{"compound": "antipolar orthorhombic (Pbca) HfO2 with Y on 3.12% of the cation sites, Gd on 3.12% of the cation sites and compensating vacancies on 1.56% of the O sites", "system": "stress-free, one quasi-random Hf30YGdO63 cell", "method": "r2SCAN+rVV10", "remark": "not checked against measurements", "smallest pseudocubic lattice constant [angstrom]": 5.008, "second-longest pseudocubic lattice parameter [angstrom]": 5.077, "pseudocubic long-axis length [angstrom]": 5.236}